{"formula": "potassium magnesium fluoride (100)/bismuth oxybromide (001) heterojunction, fit 2", "xc": "r2SCAN+rVV10 with HSE06 band edges", "valence band offset (KMgF3 relative to BiOBr) [eV]": -1.66, "conduction band offset (KMgF3 relative to BiOBr) [eV]": 5.35}
{"formula": "Fm-3m ZrO2(111) on P-1 In4Sn3O12(01-1)", "xc": "r2SCAN+rVV10", "interface separation energy [J m-2]": 2.32, "shortest nearest-neighbour distance across the interface [angstrom]": 2.05, "interface dipole potential [eV]": 0.0201}